DFT results

According to r2SCAN shifted to the HSE06 gap, CaF5Sc (C2/c, no. 15) has a refractive index at 589 nm (along c) of 1.41, a refractive index at 589 nm (along b) of 1.44 and a refractive index at 589 nm (perpendicular to the bc plane) of 1.45.
According to r2SCAN+rVV10 shifted to the HSE06 gap, EuI4Yb (P2/m, no. 10) has a refractive index at 589 nm (along a) of 1.93, a refractive index at 589 nm (along b) of 2.06 and a refractive index at 589 nm (along c) of 2.07.